Simulation summary

| compound | case | theory | remark | passivation reaction energy (negative if exothermic) exchanging atoms with hcp Mg and hcp Hf (Fermi level at mid-gap of monoclinic HfO2) [eV] |
|---|---|---|---|---|
| an O vacancy with Mg in place of Hf beside it near the interface of monoclinic HfO2(001) on amorphous SiO2 | 0.2 Å into the monoclinic HfO2 from interface 1 | HISS | one site in one model; the defect moves or rebonds away from this site; a nearby site is lower; a lower state of another sort isn't counted; a hybrid's energy for a metal is a doubtful reference; not checked against measurements | 6.19 |